Simulation summary

Q: What does HSE06@PBE give for a neutral missing Ge atom in HfGeO4 [No. 65] (24-atom cell)?
A: The computed maximum bandgap in the neighbourhood of the Fermi energy is 2.877 eV, the computed E_LUMO − E_HOMO is 1.385 eV, the net spin magnetic moment per cell is 4 μB and the largest atomic spin magnetic moment is 0.613 μB.

Task: estimate the PBE+D3(BJ) result for SnSSe [No. 186].
Answer: volume per atom 24 Å³/atom